DFT results

- zinc-blende gallium(III) arsenide, beryllium replacing gallium adjacent to selenium replacing arsenic (BeGa–SeAs), charge 0, atom: Be with 3 As at 2.28 Å and 1 Se at 2.39 Å, part of the defect: r2SCAN ΔSCF (remark: such values missed their lab check, which had only other elements; one k-point can split like atoms by about 0.3 eV) core-level Be 1s binding-energy shift (relative to Be on Ga's site at charge -1) 0.70 eV
- wurtzite gallium(III) nitride, calcium replacing gallium adjacent to a beryllium interstitial defect (Ca(Ga)–Be(i)), charge +1, atom: Be with 3 N at 1.59 to 1.67 Å and 5 Ga at 2.21 to 2.53 Å, part of the defect: HSE06 ΔSCF on r2SCAN geometries (remark: such values missed their lab check, which had only other elements) core-level Be 1s binding-energy shift (relative to Be on Ga's site at charge -1) 1.95 eV